Calculated properties

Crystal & Symmetry & System & Method & Electron affinity (EA) [eV] & experiment \\
\hline
wurtzite CdTe & P63mc & (10-10) surface, 12.1 Å film & r²SCAN & 3.87 & CdTe (zinc blende, F-43m): electron affinity = 4.3 eV \\
HgMg3S2Te2 & P3m1, trigonal & (11-20)-oriented surface, d_slab = 10.8 Å & GGA-PBEsol & 3.71 & - \\